Compound, Symmetry, Case, Method, Result
AlAs2In3Sb2, P3m1, under uniaxial strain of +1% in the [0001] direction, r²SCAN, "strain energy 0.897 meV/atom; σ (uniaxial, tension positive) 0.960 GPa"
HfMoN, P4/nmm, -, GGA-PBEsol, V/N 12.9 Å³/atom
Y2W2S9, P-1, -, HSE, "computed direct gap E_g,dir 1.112 eV"
NbO7Sn2Ta, Cm, under uniaxial strain of +1% in the [001] direction, mBEEF, "computed direct gap E_g,dir 2.104 eV"
HfO8Zn6, Fm-3m, -, r2SCAN+D3(BJ), m_e* 0.24 m_0
CuGa2Hf, P4/mmm, -, r²SCAN, ρ_0λ within the basal plane 16.38 10⁻¹⁶ Ω m²; out-of-plane (c-axis) ρλ product 11.30 10⁻¹⁶ Ω m²
Hf4CoP, I422, -, r²SCAN, V/N 17.6 Å³/atom
Co2NiRu2, P2/m, -, GGA-PBEsol, Ru2Co3–Ru2Ni3 mixing energy (R-3m endmembers as reference) 1.187 meV/atom; ν (Hill average) 0.288; longitudinal sound velocity v_l (polycrystalline) 6.380 km/s; aggregate shear-wave velocity V_S 3.479 km/s; Debye temperature from elastic wave velocities 506.9 K
InSn3, I4/mmm, -, WC, average band velocity magnitude at E_F 12.24 10⁵ m/s
LiRbSe, P4/nmm, -, HSE, "computed direct gap E_g,dir 3.505 eV"
Ag2AuGaF6, C2/m, -, r2SCAN+SOC, V/N 14.0 Å³/atom
IrNaO6Rb2, Fm-3m, -, SCAN0, strong optical absorption onset E_onset at 10 μm⁻¹ 2.824 eV; optical reflectivity at a wavelength of 589 nm 24.48 %; 589 nm refractive index 2.958; optical constant k at λ = 589 nm 0.019; 193 nm refractive index 1.355; optical constant k at λ = 193 nm 0.000